Calculated properties

Task: estimate the transition-state theory on optB88-vdW//r²SCAN+rVV10 result for the reaction O-H* + Ru(tmm)(CO)3 → O-Ru(CO)3(tmm·H)* (Ru(tmm)(CO)3 = tricarbonyl(trimethylenemethane)ruthenium) at a full inhibitor layer of 3-hexyne (bound by hexyne + H* → C6H11*; 3.1 per nm²), less one molecule per cell, on O-terminated TiN(111) with 1 ML O on the sites of the next N layer and H on 1/3 of the O atoms (1.62 nm² slab cell, gas phase at 10 Pa) (remark: not checked against measurements; from a constrained structure, not a true saddle; the final products' energy is unknown; with estimated vibrations).
Answer: log10 of the net rate per site in s⁻¹, ignoring competing reactions (150 °C) -30.8, log10 of the net rate per site in s⁻¹, ignoring competing reactions (250 °C) -25.0 and log10 of the net rate per site in s⁻¹, ignoring competing reactions (350 °C) -21.0